DFT results

noncrystalline SiO2 surface with 4.1 OH per 100 Å², etch step (*O)2SiF2 + CF4(g) → (*O)SiF3 + *OCF3 (CF4 breaking the Si-O back bond; once the site has reacted with 1 HF), at the silicon atom that originally has 1.57 and 1.58 Å Si-F bonds and 1.60 and 1.61 Å Si-O bonds, losing the 1.61 Å bond, 1.45 nm² per cell | r2SCAN+rVV10 (remark: one patch of a glass that a learned potential made; one site of one small amorphous model; the surface is metastable, as it has a lower form; charges from the smooth valence density) | Bader charge QB (reacting Si, TS) 3.29 e | Bader charge QB (reacting O, TS) -1.58 e | Bader charge QB (reacting C, TS) 2.65 e | Bader charge QB (reacting F, TS) -0.83 e